## α-cristobalite SiO2(101) with 4.9 single silanols per nm², Cl atom (in AlCl; bonded to Al) of the adsorbed product of the step O-H* + O-AlCl2* → (O)2AlCl* + HCl (earlier: AlCl3 monomer binds at O-H and loses Cl as HCl), coverage 0.61 per nm²
HSE06 ΔSCF on r2SCAN+rVV10 geometries results
remark: its lab check passed, but had no case like this; the product may have lower forms
core-level Cl 2p3/2 binding energy (from the vacuum level of the adsorbate-free surface, calibrated to one measured line): 204.95 eV

## monoclinic HfO2 (space group P21/c), N on O's site next to Sr on Hf's site, in its lowest form at each charge
DD-r2SCAN results
remark: the supercell may bias an open shell's anisotropy; not checked against measurements
lowest principal value of the elastic dipole (positive if it expands the crystal) (charge +2, Fermi level at the valence band top): 11.0 eV
middle principal value of the elastic dipole (positive if it expands the crystal) (charge +2, Fermi level at the valence band top): 19.5 eV
highest principal value of the elastic dipole (positive if it expands the crystal) (charge +2, Fermi level at the valence band top): 22.4 eV

## the reaction Rh(CH2CHCH2)(CO)2* + O* → Rh(CO)2* + CH2CHCH2O* on Rh(111) precovered with 7.9 O per nm², 1.01 nm² cell
rev-vdW-DF2 results
remark: this method missed its lab check on clean surfaces' barriers; the layer rearranges into a higher form than its reference, and a lower one may exist; the barrier may be too high, as the path starts above the reactants' lowest state; the search may have missed a lower arrangement of the layer; the barrier may be too low, as DFT didn't follow the whole path; DFT didn't follow the whole path
activation barrier from the separately adsorbed reactants: 2.29 eV

## [Sb(C6H4O2)(OH)4]⁻(aq), octahedral, singlet, ligand bound by 2 phenolic O; ligand, in any protonation state: catecholate
B3LYP-D4/C-PCM with no outer waters results
highest harmonic wavenumber: 3773 cm-1

## palladium silicide (space group #189), Cr in solid solution, chemical potentials bounded by the elemental phases or spontaneous vacancy formation, competing compounds not considered
PBEsol on r2SCAN geometries results
remark: the same calculation in r2SCAN missed its lab check
equilibrium activation energy of diffusion by Pd vacancies, from its most stable site (Pd-rich): 3.84 eV
equilibrium activation energy of diffusion by Pd vacancies, from its most stable site (Si-rich): 1.82 eV

## NiF2(110), reaction Ni* + F* + SiH4(g) → NiH* + SiH3F(g) at a top Ni atom (originally bonded to 5 F), 1.20 nm² cell
ωB97M-V//r2SCAN+rVV10 results
remark: not checked against measurements
reaction energy of the ligand's uptake: 0.11 eV

## NH2NH adsorbed on Mo(321) precovered with 1.2 PhEt per nm², 1.67 nm² cell, PhEt: ethylbenzene
optB88-vdW//rev-vdW-DF2 results
remark: the same calculation in rev-vdW-DF2 missed its lab check on clean surfaces; the clean surface's cell may differ in width
change in adsorption energy from the clean surface (positive if weaker): 0.09 eV

## reaction SiH3CH3* → CH3* + SiH3* on Si-terminated PtSi(011) (axes b < a < c) precovered with 6.3 Cl per nm², slab area 1.58 × 10⁻¹⁴ cm² per cell
r2SCAN+rVV10//rev-vdW-DF2 results
remark: the same calculation in rev-vdW-DF2 missed its lab check on clean surfaces' barriers; only an estimate, as no saddle converged; it binds differently on the clean surface
energy of the transition state less that on the clean surface, both relative to the gas: 1.10 eV